CsCl-type nickel monoaluminide, aluminum-on-nickel antisite (Al_{Ni}) by DFT (PBEsol) (remark: not checked against measurements) -> isotropic elastic dipole (positive for lattice expansion) 7.4 eV